Simulation summary

According to transition-state theory on rev-vdW-DF2//r²SCAN+rVV10 (no better than guessing on published processes), the initial uptake of SiCl4 with no inhibitor on bare Si(100), with buckled dimers (p(2×2)) versus methylated amorphous SiO2 (a model of SiOCH), with 2.8 Si-CH3 and 1.4 OH per nm² (precursor at 10 Pa) (remark: this method missed its lab check on sticking probabilities; first steps on ideal surfaces, not a film's selectivity; one patch of a glass that a learned potential made; the slab may have a lower form; this approach missed its lab check on selectivity; uptake on bare Si may be too low) has a log10 of the uptake rate on bare Si over that on SiOCH (400 °C) of 5.9 and a log10 of the uptake rate on bare Si over that on SiOCH (500 °C) of 5.1.